PET-OMat-S (machine-learned potential) gives orthorhombic BN in Fmm2 (remark: doubtful: it includes the strain energy of another functional's geometry) a total energy with respect to the P63/mmc structure of -6.93 meV per atom.